Simulation summary

Calculations on C26H12Br4GaS14 in No. 11 ((001) plane strained biaxially by +0.8%) with r2SCAN+D3(BJ) yield a distance from bromine to the furthest atom in its first coordination sphere of 2.343 Å. With HISS+SOC, we obtain for Pb3Cd2S5 in No. 139 ((100) plane strained biaxially by -1.5%) a calculated band gap Eg of 0.65 eV. Calculations on GeO2 in No. 4 with HSE06 hybrid DFT yield an effective mass of electrons of 0.47 m₀. With r2SCAN0, we obtain for Mg4SnSe5 in No. 166 (shear strain of +3.38% between the [0001] and [11-20] directions) a calculated band gap Eg of 2.23 eV. With DFT-LDA, we obtain for Cu2As2O2SSe in No. 99 a density of states within about 0.2 eV of the Fermi energy of 0.124 states/eV per atom. Calculations on ScTi4Tl5 in No. 123 with DFT (PBEsol) (remark: doubtful) yield a density of states within about 0.2 eV of the Fermi energy of 0.937 states/eV per atom and a highest spin magnetic moment among all atomic sites of 0.000 μ_B. With DFT (PBEsol), we obtain for Mo3VS8 in No. 187 (+1.5% (0001) biaxial strain, out-of-plane dimension fixed) a density of states within about 0.4 eV of the Fermi energy of 0.171 states/eV per atom, a spin polarization around the Fermi energy of -18.50 % and a highest spin magnetic moment among all atomic sites of 0.635 μ_B. Calculations on SrClI in No. 12 with HSE06+D3(BJ) (remark: doubtful: it includes the strain energy of another functional's geometry) yield a formation energy of -2.50 eV per atom. Calculations on Ca2Si3O8 in C2/m (+0.5% biaxial strain in the (001) plane) with HSE06 hybrid DFT yield a cell volume per atom of 10.4 A^3/atom. With M08-SO, we obtain for pyrochlore Bi2Sn2O7 in Fd-3m (+2% uniaxial strain along [110]) a calculated band gap Eg of 6.19 eV. Measurements on unstrained Bi2Sn2O7 (phase not stated) find an optical gap of 2.75 eV (Tauc plot, hydrothermal powder, UV-vis diffuse reflectance). Calculations on C28H22O2S4 in P21/c (at 0.5 GPa) with HSE06+D3(BJ) (remark: doubtful: the cell isn't fully relaxed) yield a calculated minimum vertical band gap of 1.927 eV and a hole effective mass mh* harmonically averaged over directions of 1.349 m₀. Calculations on GaHfZr2N4 in No. 10 with DFT (PBEsol) yield a Debye temperature from elastic constants of 549.9 K. With HSE06 hybrid DFT, we obtain for NbMo2CrN2 in No. 99 ((001) plane strained biaxially by +3%) (remark: doubtful) a highest spin magnetic moment among all atomic sites of 2.974 μ_B. Calculations on Co3PdTe8 in No. 12 (-0.8% uniaxial strain parallel to [010]) with r2SCAN meta-GGA yield a cell volume per atom of 23.7 A^3/atom. Calculations on TaNbPd3 in No. 99 (using the TaNbNi3 cell parameters) with r2SCAN meta-GGA yield a mean nearest-neighbor separation of 2.586 Å and a mean distance between the Pd site and its first-shell neighbors of 2.615 Å. Calculations on Fe5Ge3 in No. 140 with DFT (PBEsol) yield a total magnetic moment per atom of 1.15 μB/atom. Experimentally, Fe5Ge3 (B8_2, P63/mmc) has a saturation moment per atom of 1 μB (0 K).